First-principles data

r2SCAN+D3(BJ) run on PbZnS₂ (lead zinc sulfide) (P3m1), neutral Pb vacancy (V_Pb) (3-fold site), simulation box of 32 atoms finished: average nearest-neighbor outward relaxation at the defect site = -0.056 Å, max. displacement of host atoms = 0.151 Å
GGA-PBEsol run on Pd4Au2Cu5 (C2/m) finished: compression modulus = 182 GPa
BLYP run on ordered Mn₂Ga₀.₅Al₂.₅(100) (C2/m), 11.8 Å thick (remark: doubtful: it includes the strain energy of another functional's geometry) finished: surface energy σ = 1.4 J m-2
rVV10 run on Cu₂TeBr₆ (R-3) (remark: without LO-TO splitting) finished: highest phonon wavenumber at q = 0 (without LO–TO splitting) = 193 cm-1
r2SCAN+SOC run on MoSn₃S₄Te₄ (Cm), neutral Mo interstitial (Moᵢ), 24 atoms per supercell, pure elements as reference (remark: doubtful: it includes the strain energy of another functional's geometry) finished: formation energy = -0.2 eV
DD-r2SCANH run on cation-ordered rock-salt lithium orthoniobate, Ni atom occupying a Li lattice site (Ni_Li), substitution level 1/12 (remark: doubtful) finished: calculated largest E_g near the Fermi energy = 2.534 eV
HSE run on KVF2Cl2 (P4/mmm) finished: maximum local spin moment = 1.856 μB
GGA-PBEsol run on Sc-Pt-Pd-Ga compound Sc₂PtPdGa₄, (010) slab, roughly 8 angstroms thick, using the ordered phase's crystallographic axes finished: vacuum work function = 4.4 eV
vdW-DF2 run on Ca₄PbTe₅ (calcium lead telluride) (I4/mmm) finished: calculated electronic band gap = 1.4 eV
HSE12s run on Hf-Co-Zn compound Hf₃Co₂Zn₃ (P31m) finished: DOS within ~0.4 eV of E_F = 0.485 states/eV per atom
PET-OMat-S+D3(BJ) (machine-learned potential) run on As₂SeSBr₂ (Pm) finished: energy of mixing ΔE_mix (reference states: AsSBr and AsSeBr, both in space group P21/m) = 2.411 meV per atom
rev-vdW-DF2 run on Pt-Cu-Zn compound Pt₉CuZn₂ (P4/mmm), Au atom occupying a Zn lattice site (Au_Zn), 25% Au doping finished: DOS within ~0.4 eV of E_F = 0.839 states/eV per atom